Simulation summary

r2SCAN+U+rVV10 run on Fr2MnCl4 in I4/mmm finished: formation energy = -2.03 eV per atom
r²SCAN run on Ti2TaIr3 in Pmma finished: formation energy = -0.81 eV per atom
r²SCAN run on PuCoGeH2 in Cmcm finished: formation energy = -0.46 eV per atom
r²SCAN run on RaTaF7 in P21/m finished: formation energy = -3.82 eV per atom
r2SCAN+rVV10 run on K4Tb3ErSe8 in R-3m finished: formation energy = -2.06 eV per atom
r²SCAN run on SmFeSb3 in Pbcm finished: formation energy = -0.52 eV per atom
r²SCAN run on V3IrN in Cmcm finished: formation energy = -0.84 eV per atom
r²SCAN run on Cs3TlV2O8 in P-3m1 finished: formation energy = -2.18 eV per atom
r²SCAN run on Zr2Ru3Al in P4/mmm finished: formation energy = -0.72 eV per atom
r²SCAN run on TaNb2Mo5 in I4/mmm finished: formation energy = -0.13 eV per atom
r²SCAN run on Na3ErSc2Se6 in C2/m finished: formation energy = -1.89 eV per atom
r²SCAN run on Pt3Au5 in P2/m finished: formation energy = 0.04 eV per atom
r2SCAN+U run on blödite-type Na2Mn(SO4)2·4H2O finished: formation energy = -1.55 eV per atom
r²SCAN run on Y5AlSi5 in Cmcm finished: formation energy = -0.84 eV per atom
r²SCAN run on ZnIn5Ga in C2/c finished: formation energy = 0.07 eV per atom
r²SCAN run on CsPuMo2O8 in P-3m1 finished: formation energy = -2.52 eV per atom